cubic InAs (space group F-43m, cubic), Ti interstitial defect (Ti_i) | DD-RSH-CAM (remark: this charge state isn't settled) | nearest-neighbour Ti–As distance, charge state +3 2.56 Å | nearest-neighbour Ti–As distance, charge state +2 2.60 Å